1. Ta3S4 in C2/m, uniaxial [100] strain of -1%: PET-OMat-S (machine-learned potential) strain energy per atom 0.739 meV/atom, axial stress under uniaxial loading (tensile positive) -1.360 GPa